| compound | system | functional | calculated widest gap near the Fermi level [eV] | calculated gap between filled and empty levels [eV] | net spin moment of the cell [μB] | largest spin moment on one atom [μB] |
|---|---|---|---|---|---|---|
| In2SSe2 | As substituting for Se (site 1 of 2) in a sheet, 1 of 8 replaced | HISS | 1.641 | 1.641 | 1 | 0.526 |